Computed values

Q: What does DFT (r2SCAN) give for CoMgKH6 [P312]?
A: The energy above hull (E_hull) is 0.0 meV atom⁻¹, the cohesive energy is 2.65 eV atom⁻¹ and the crystallographic density D_x is 2.05 g/cm3.

Q: What does DFT (r2SCAN) give for In2AuNa3 [Fd-3m]?
A: The modulus of rigidity (G) is 14.5 GPa, the Young's modulus of elasticity is 37.5 GPa, the Poisson's ratio ν is 0.29, the crystallographic density D_x is 5.34 g/cm3, the incompressibility K is 29.6 GPa and the universal anisotropy index A^U is 0.00.

Q: What does DFT (r2SCAN) give for LiB2AsO6 [R-3]?
A: The ab-plane hole mass is 2.4 mₑ and the hole effective mass along the c axis is 4.5 mₑ.

Task: estimate the DFT (r2SCAN) result for AgY2Ge [Amm2].
Answer: density of states at the Fermi level 0.45 per eV per atom

Q: What does r²SCAN+U+rVV10 give for Cs2WBr4F2 [I4/mmm]?
A: The NN W–F separation is 1.86 Å, the NN W–Br separation is 2.60 Å and the NN Cs–Br separation is 3.65 Å.

Q: What does DFT (r2SCAN) give for the 193Ir Mössbauer spectrum of Ir2USi2 [I4/mmm]?
A: The isomer shift at Ir nuclei with respect to a metallic Ir absorber is -0.05 mm/s.

Task: estimate the DFT (r2SCAN) result for AlB2-type calcium disilicide.
Answer: real part of the dielectric function at 633 nm -10 and absorptive part ε_2 of the complex permittivity for 633 nm light 4.9

Task: estimate the r²SCAN+rVV10 result for Al2BiSb [I-42d].
Answer: centroid of the occupied Sb 5s PDOS (E_VBM = 0) -9.64 eV, Sb 5p electron count per atom (filled states) 3.6 and centroid of the occupied Sb 5p PDOS (E_VBM = 0) -2.80 eV